Sr₂BiInO₆ (space group P2₁/c, #14) was studied in HSE06, where its computed band gap Eg equals 2.20 eV.